First-principles data

[r²SCAN+U] Ni2CaO4 in C2/c, No. 15: bulk/shear modulus ratio = 3.19, longitudinal wave velocity = 5.85 km/s, speed of sound (transverse waves) = 2.75 km/s, mean sound speed = 3.09 km/s, ΘD = 413 K, amorphous limit of the lattice thermal conductivity = 1.3 W m-1 K-1
[r²SCAN+SOC] Rb2GeAs2Se6 in P-3: r2SCAN band gap with spin-orbit coupling = 0.61 eV